First-principles data

crystal  symmetry  functional  hole conductivity effective mass (directional harmonic mean) [m₀]
BePb4SSe4  R3m  r²SCAN+SOC  0.562